First-principles data

The reaction O-H* + O-Hf(OMe)3* → (O)2Hf(OMe)2* + MeOH (later ligand exchange; following O-H* + Hf(OMe)4 → O-Hf(OMe)3* + MeOH; the grafted Hf is bonded to two O of the surface) on hydroxylated (-111) surface of monoclinic HfO₂, bearing 2.3 terminal and 2.3 bridging OH groups per square nanometre (1.31 nm² surface cell) was studied in transition-state theory on ωB97M-V//r2SCAN+rVV10 (remark: r2SCAN+rVV10 missed its lab check on barriers; the products lie above the transition state), where its log10 of the rate constant in s⁻¹ at 100 °C equals -14.4, its log10 of the rate constant in s⁻¹ at 200 °C equals -8.8, its log10 of the rate constant in s⁻¹ at 300 °C equals -5.2 and its log10 of the rate constant in s⁻¹ at 400 °C equals -2.7.
Within r2SCAN + one-dimensional multiphonon theory with HSE06 coupling, Cu at the Si position (Cu_Si) in alpha-quartz silica in P3₂21, #154 (net spin moment: 3 μB for charge 0, 2 μB for charge -1) (remark: near or past the s-wave limit, so it only shows fast capture; depends on where the coupling is taken; such values missed their lab check badly, and real capture can be far faster) is found to have a σp(T = 300 K) for direct multiphonon capture of a hole at a defect of charge -1 of 1e-13 cm².
Zn at the La position (Zn_La) in A-type lanthanum oxide (net spin moment: 1 μB for charge -2, 0 μB for charge -3) was studied in r²SCAN (remark: one charge is never the lowest (negative U); the carrier changes its orbital on the way; from an extrapolated curve; such barriers missed their lab check, and real ones can be far lower), where its classical activation energy for electron capture at charge -2, from the CC diagram equals 0.09 eV.
CH₃F on Si-terminated tetragonal MoSi₂(112) was studied in optB88-vdW//rev-vdW-DF2 (remark: the same calculation in rev-vdW-DF2 missed its lab check), where its ΔE_ads (negative for stable adsorption) equals -0.26 eV and its ΔEf (vs. CH₄(g), HF(g), H₂(g)) equals 0.81 eV.
perovskite-phase CaZrO₃ ((001)-oriented film under +2% biaxial strain, space group P21/m) was studied in HSE06 on r2SCAN+rVV10 geometries (remark: not checked against measurements), where its computed band gap Eg equals 5.63 eV.
Within r2SCAN+rVV10, the band of the Si-H stretch of SiH bonded to three Si (one mode per cell) at the reacting site after the step PH3(g) → PH2* + H* (at the two atoms of one dimer (bare Si and bare Si)) on clean Si(001)-2×1 (2.4 nm² cell) (remark: the product may have lower forms) is found to have an avg. bond length (stretching bonds) of 1.491 Å and a longitudinal interatomic force constant (Cartesian IFC) of the bond of 16.2 eV/Å².
Within r²SCAN, magnesium-doped Hf₀.₅Zr₀.₅O₂ in the polar Pca2_1 phase, Mg on 3.12% of cation sites with compensating V_O on 1.56% of O sites ((001) film, +2% biaxial strain, one Zr₁₆Hf₁₅MgO₆₃ SQS, lowest-barrier unconstrained switching path found, 32 f.u.) (remark: not checked against measurements; the path passes a structure below both polar states; its saddle is one of uniform reversal) is found to have an activation barrier for ferroelectric switching of 11.7 meV per formula unit.
The reaction HfCp2Me2 → Hf(C5H5)2Me* + Me* (HfCp2Me2 = bis(cyclopentadienyl)dimethylhafnium) at a full inhibitor layer of trimethoxy(propyl)silane (bound by Si(nPr)(OMe)3 → SiC5H13O2* + CH2O* + ½ H2; 2.0 per nm²), less one molecule per cell, on bare W(110) (1.48 nm² cell) was studied in optB88-vdW//r2SCAN+rVV10 (remark: not checked against measurements; from a constrained structure, not a true saddle; the reference layer relaxed to a lower form; the true top may be higher), where its transition-state energy referenced to the reactants at infinite separation equals -0.32 eV, its Ea from the adsorbed state equals 1.24 eV and its ETS(inhibited) − ETS(uninhibited), each at its best site equals 1.24 eV.
Within ωB97M(2)//PBE0-D3(BJ), the gas-phase reaction Cu(EtCp) → Cu + EtCp (remark: not checked against measurements) is found to have a bond dissociation enthalpy (BDE) at 298 K of 240.6 kJ mol⁻¹.
Within r2SCAN+rVV10, MoCl5 adsorbed on a full inhibitor layer of (dimethylamino)trimethylsilane (bound by SiMe3(NMe2) + H* → SiC3H9* + C2H7N; 2.0 per nm²), less one molecule per cell, on β-Si₃N₄(0001) with mixed OH/NH termination (6.0 and 6.0 groups per nm², respectively) (1.50 nm² supercell) (remark: the slab has a lower form) is found to have a shortest Cl–H distance between the molecule and the surface (Cl in the molecule, H in the surface) of 2.27 Å, a shortest Mo–O distance between the molecule and the surface (Mo in the molecule, O in the surface) of 2.21 Å, a z(Mo, precursor) − z(top heavy atom, undisturbed layer) of -0.1 Å and a net Bader charge on the adsorbed molecule of -0.15 e.
Within detailed balance with unit sticking on RPBE//rev-vdW-DF2, Al(CH₃)Cl₂/γ-TiAl(110) (Al-terminated) (remark: the same calculation in rev-vdW-DF2 missed its lab check on binding energies) is found to have a log₁₀ of the desorption rate coefficient in s⁻¹ at 200 °C of 7.7, a log₁₀ of the desorption rate coefficient in s⁻¹ at 300 °C of 9.3 and a log₁₀ of the desorption rate coefficient in s⁻¹ at 400 °C of 10.4.
Within harmonic transition-state theory on RPBE//rev-vdW-DF2, the reaction Zr(cyclo[CCHCHCHCH])* → Zr* + cyclo[CCHCHCHCH]* on Si-terminated ZrSi2(021) (axes c < a < b) is found to have a log10(kf/s⁻¹) at 200 °C of -9.3, a log10(kf/s⁻¹) at 300 °C of -5.3, a log10(kf/s⁻¹) at 400 °C of -2.5 and a log10 of the reverse rate coefficient in s⁻¹ per surface site at 300 °C, for unit coverages of the reacting species of 4.2.
Within HISS, missing O atom near the interface of amorphous HfO₂ with amorphous InGaZn₄O₇ (2.9 Å into the amorphous InGaZn4O7 from interface 2, total charge 0, reaction: the O vacancy + H2 → 2 H on its cations) (remark: one path at one site in one model; the reactants have a lower arrangement; not checked against measurements) is found to have an initial-state energy relative to the isolated neutral site and gas-phase H₂ of 0.59 eV.
Within ωB97M-V//ωB97X-D3(BJ), the gas-phase dissociative electron attachment e⁻ + SnCl(NMe2)2 → SnCl(NMe2)⁻ + NMe2 (remark: not checked against measurements) is found to have a 0 K thermochemical threshold energy of -0.23 eV.
Within scalar-relativistic r2SCAN, an isolated system of one neutral boron atom and one neutral chromium atom (lab energies for B on stationary Cr, classical scattering off the repulsive wall of the lowest electronic state found) (remark: not checked against measurements) is found to have a Sn(E = 121 eV) of 61.2 eV Å², a Sn(E = 362 eV) of 103 eV Å², a Sn(E = 1208 eV) of 147 eV Å² and a Sn(E = 3624 eV) of 174 eV Å².
Within ωB97X-D3(BJ), gaseous MoO(OSiH2OSiH2F)F3 is found to have a molecular dipole moment of 3.47 D.
the reaction Cu(hfac)(vtms)* → Cu(hfac)* + vtms* on Al-terminated θ-CuAl2(001) precovered with 15.9 Al per nm² (1.83 nm² cell, hfac: hexafluoroacetylacetonate, vtms: vinyltrimethylsilane, SiC5H12) was studied in optB88-vdW//rev-vdW-DF2 (remark: the same calculation in rev-vdW-DF2 missed its lab check on clean surfaces' barriers; the surface itself rearranges; a bond is so stretched that an adsorbate may be little more than its pieces; an adsorbed state may be short-lived; it may split as it lands; only an estimate, as no saddle converged; further bonds break past the saddle), where its intrinsic activation energy of the surface step, from the adsorbed reactant equals 0.34 eV.
Ca and Si co-doped wurtzite AlN (16.7% and 16.7% of cation sites, respectively) ((0001) thin film under 0% biaxial strain, one quasirandom Al₃₂Ca₈Si₈N₄₈ supercell) was studied in GGA-PBEsol (remark: the same calculation in r2SCAN+rVV10 missed its lab check), where its high-frequency relative permittivity ε∞ perpendicular to c equals 4.90 and its ε∞,∥ equals 5.04.
the gas-phase reaction TiF4(OMe2) → TiF4 + Me2O was studied in r2SCAN-D4//PBE0-D3(BJ) (remark: not checked against measurements), where its bond dissociation enthalpy (BDE) at 298 K equals 61.4 kJ mol⁻¹.
The F–Mg complex (Fᵢ–Mg_Zn) in IGZO in P2/m, #10 (Ga and Zn ordered in rows, charge 0, spin 1/2, about C1 symmetry, nucleus: In with 6 O at 2.16 to 2.23 Å, 5.09 Å from the atom with the most spin) was studied in r2SCAN on HSE06 geometries (remark: a lower, rearranged state exists; the isotropic part lacks core polarization), where its Fermi contact hyperfine parameter a of ¹¹⁵In equals -7.49 MHz and its anisotropic ¹¹⁵In hyperfine interaction constant b (A∥ = a + 2b) equals -0.17 MHz.
Within RPBE//r2SCAN+rVV10, the ligand transfer O* + NbCl5 → O-NbCl4* + Cl*, which hands Cl to a top Zr atom (originally bonded to 6 O) on bare monoclinic ZrO2(-111) (1.33 nm² cell) (remark: not checked against measurements) is found to have an adsorption energy E_ads prior to reaction, with negative values for exothermic adsorption of -1.09 eV and a reaction energy with the separated reactants as the zero of energy of -1.12 eV.
Within HSE, a regular carbon-carbon bond close to the polar-face 4H-SiC/SiO₂ interface in model 4 (1.1 Å into the 4H-SiC from interface 1, the Si face, (0001), of 4H-SiC against SiO2, at a site bonded to 1 C + 3 Si) (remark: one site in one model; the defect moves or rebonds away from this site; this method missed its lab check; includes rebonding) is found to have a mass-weighted structural difference between the equilibrium geometries in charge states +2 and 0 of 3.7 amu^½ Å.
The reaction Si-CH3 + HF → Si-F + CH4 of one molecule with one Si-CH3 bond in a-SiC:H with 42 at.% H (modeled as Si₄₀C₄₄H₆₀) (site: one bond selected for low TS energy, length: 1.85 Å, attacked Si neighbours: 4 C, leaving C neighbours: 3 H + 1 Si, angles to the bond at C: 105°, 111°, 116°) was studied in PBE0-D3(BJ) on r2SCAN+rVV10 geometries (remark: the same calculation in r2SCAN+rVV10 missed its lab check on reaction energies; the glass is a bond-switching model), where its energy change on reaction (starting from the free gas and the empty glass, by-product lost to the gas phase, negative if energetically favoured) equals -1.61 eV.
The reaction SiH3CH3(g) → SiH2CH3* + H* (dissociative adsorption) at the two atoms of one dimer (bare Si and bare Si) on bare Si(001)-2×1 surface with one Ge atom buried just below the reaction site (2.36 nm² surface cell) was studied in HSE06-D3(BJ)//r2SCAN+rVV10 (remark: not checked against measurements), where its E_ads of the unreacted molecule (negative = bound) equals -0.75 eV and its reaction energy with the separated reactants as the zero of energy, to the product equals -2.43 eV.